Computed values

Crystal, Space group, Case, Method, DOS within ~0.2 eV of EF [states/eV per atom]
GeSb2S4, "R-3m, No. 166", -0.5% (0001) biaxial strain, optB86b-vdW, 0.371